DFT results

Crystal & Method & Calculated widest DOS gap near the Fermi level E$_F$ [eV] & Calculated energy gap between occupied and unoccupied states [eV] & lab value \\
\hline
rhombohedral BTO & MGGAC & 2.864 & 2.864 & BaTiO3 (P4mm): band gap = 3.3 eV (n-type) \\